Calculated properties

[LAK on r2SCAN geometries] non-crystalline InGaZnO4, O atom (bonded to 2 In and 2 Zn; 3.22 Å from the defect) at an O vacancy holding one H (charge -1; as H on metal; the missing O was bonded to 3 In and 1 Ga; nearest metals In at 1.6 Å, In at 1.8 Å, In at 2.2 Å, Zn at 3.5 Å and Ga at 3.6 Å) (remark: such values missed their lab check; a learned potential made the glass; metals trap two of the electrons, and in HSE06 such forms are almost never as stable as charge +1): ¹⁷O quadrupolar coupling constant C_Q = -2.25 MHz
[r2SCAN+rVV10] a-SiO2 with 4.1 OH/nm², etch step (*O)2SiF2 + H2O(g) → (*O)SiF2(OH) + *OH (H2O breaking the Si-O back bond; once the site has reacted with 1 HF), four-coordinate silicon site, initial bond distances 1.57 and 1.57 Å to fluorine, 1.61 and 1.61 Å to oxygen, 1.45 nm² cell (remark: one patch of a glass that a learned potential made; one site of one small amorphous model; the surface is metastable, as it has a lower form): interatomic Si-O distance in the activated complex (bond made by the reaction) = 1.74 angstrom, interatomic O-H distance in the activated complex (bond made by the reaction) = 1.27 angstrom, O-H separation at the saddle point (bond broken in the reaction) = 1.17 angstrom, Si-O separation at the saddle point (bond broken in the reaction) = 1.91 angstrom, lower bound for the TS imaginary mode (magnitude) = 1048 cm^-1